Simulation summary

Si(100)-(2×1):H,OH (one of each per dimer, OH at the same end of every dimer in a row), band of the N-C stretch of CH3 bonded to N (mixed with the C-C stretch of CH3 bonded to C; the lower in wavenumber of 2 such; 3 modes per cell) at the reacting site after the step O-H* + Hf(NEtMe)4 → O-Hf(NEtMe)3* + HNEtMe, cell covering 1.2 square nanometres by PBEsol (remark: not checked against measurements; the product may have lower forms; rough, from few k-points) → integrated IR absorption intensity per cell, summed over both in-plane polarisations 240 km/mol
(101)-oriented alpha-cristobalite SiO₂ with 4.9 Q3 Si-OH surface sites per nm², band of the bend of OH bonded to Si (mixed with the Si-O stretch of OH bonded to Si; motion of the slab's own bonds; the higher in wavenumber of 2 such; 4 modes per cell) at the reacting site before the step O-H* + SiPh(OMe)3 → O-SiPh(OMe)2* + MeOH, cell covering 1.6 square nanometres by PBEsol (remark: not checked against measurements; rough, from few k-points) → integrated IR absorption intensity per cell, summed over both in-plane polarisations 310 km/mol